## gas-phase reaction between NbF$_5$ and CH$_3$ yielding NbF$_4$ and CH$_3$F by abstraction
CCSD(T)//ωB97X-D3(BJ) results
remark: the same calculation in ωB97M-V missed its lab check on activation energies; its basis overbinds saddles with such heavy atoms, so the barrier is probably too low
activation enthalpy ΔH‡ at 298 K for the doublet pathway from isolated reactants: 126.1 kJ/mol

## amorphous InGaZnO4 of low density (5.53 g/cm³), Zn atom (bonded to 4 O; 3.85 Å from the defect) at interstitial H (charge +1; as a hydroxyl; nearest metals In at 2.6 Å, In at 2.6 Å, Ga at 2.8 Å, Zn at 3.1 Å and In at 3.1 Å)
HSE06 on r²SCAN geometries results
remark: such values missed their lab check; a learned potential made the glass; includes a lasting rearrangement of the glass
C_Q(⁶⁷Zn): -9.1 MHz

## Hf$_{0.5}$Zr$_{0.5}$O$_2$:Lu,Nb (12.5 and 12.5 cat%, respectively) in the monoclinic P21/c phase, fully relaxed, single Hf$_{12}$Zr$_{12}$Lu$_4$Nb$_4$O$_{64}$ SQS
HSE06 hybrid DFT results
remark: not checked against measurements
calculated bandgap energy (counting any defect levels): 4.46 eV

## rutile TiO2 with 2 La for Ti and 1 O vacancy in 8 formula units, lowest arrangement found, stress-free, space group P1
r²SCAN+rVV10 results
remark: not checked against measurements; the rutile cell is probably only metastable; the rutile cell is partly reconstructed
calculated bandgap energy: 3.07 eV

## Si–O bond scission in Si(CH$_3$)$_2$(OH)-OSiH$_3$, a molecular model of low-k organosilicate glass, via acidic hydrolysis with H$_3$O⁺ in water, associative pathway, 3 additional explicit waters, etchant concentration 1 mol/L
LC-ωPBE-D3(BJ)/SMD//B3LYP-D4 results
remark: this method missed its lab check; the change with temperature is unreliable; probably too high, as the hydronium must stay beside the bond
log10 of the reaction rate per bond in 1/s from the Eyring equation at 80 °C with 1 M etchant: -4.4
log10 of the reaction rate per bond in 1/s from the Eyring equation at 160 °C with 1 M etchant: -3.0

## titanium-doped Hf$_{0.5}$Zr$_{0.5}$O$_2$, monoclinic P21/c polymorph, 6.25% cation-site doping, fully relaxed, single Hf$_{15}$Zr$_{15}$Ti$_2$O$_{64}$ SQS
r²SCAN+rVV10 results
remark: not checked against measurements
E − E_Pca2_1: -42.2 meV per formula unit

## an O vacancy with added F near the interface of amorphous SiO2 on amorphous InGaZnO4 (model 2), 1.7 Å into the amorphous SiO2 from interface 1
r2SCAN meta-GGA results
remark: one site in one model; a nearby site is lower; a lower state of another sort isn't counted; not checked against measurements
fluorine binding energy with respect to interstitial F 5.4 Å into amorphous SiO$_2$ (positive = bound), Fermi level at the conduction-band minimum of amorphous InGaZnO$_4$: 4.25 eV

## hydroxylated α-Al$_2$O$_3$(0001) (15.3 bridging OH/nm²), C atom (bonded to 2 H, and to O of the surface) of intact adsorbed CH2, adsorbate coverage of 0.73 per nm²
r²SCAN ΔSCF on r²SCAN+rVV10 geometries results
remark: at best metastable, as a reacted form is lower
E$_B$(C 1s) (adsorbate-free surface E$_{vac}$ = 0, calibrated to one experimental line): 288.47 eV